Simulation summary

According to r²SCAN, Co3PO8 (R-3m) (at 20 GPa) has a lattice parameter a of 5.318 Å, a unit-cell parameter c of 12.74 Å, a density of 5.359 g/cm³, a mean NN distance of 1.739 Å and a P-site bond length averaged over the 6 nearest neighbours of 1.691 Å.

According to r²SCAN, Hf3RuRh2 (P4/mmm) (at 4 GPa) has an average volume per atom of 17 A^3/atom.